{"compound": "LiAgB2S4", "space_group": "I-4", "method": "r2SCANh", "calculated band gap [eV]": 3.0}
{"compound": "B₃PAsSb", "space_group": "Cm", "system": "uniaxially strained by +1.6% along [100]", "method": "DFT-PBEsol", "calculated band gap [eV]": 0.5}
{"compound": "PtMnO₄", "space_group": "P-1", "method": "r2SCANh", "calculated band gap [eV]": 1.9}
{"compound": "CdAs₂PbO₆", "space_group": "R3", "method": "DSH", "calculated band gap [eV]": 3.2}
{"compound": "MgCdZnTe3", "space_group": "R3m", "method": "HSEsol", "calculated band gap [eV]": 1.9}
{"compound": "HgCdSTe", "space_group": "R3m", "method": "DFT-HSE06", "calculated band gap [eV]": 0.0}
{"compound": "SnGe₂SeTe₂", "space_group": "P3m1", "method": "r2SCAN50", "remark": "doubtful: the k-mesh, or the interpolation on it, may be too coarse", "calculated band gap [eV]": 1.8}
{"compound": "TeSe₂", "space_group": "C2", "method": "r2SCAN+D3(BJ)", "calculated band gap [eV]": 0.8}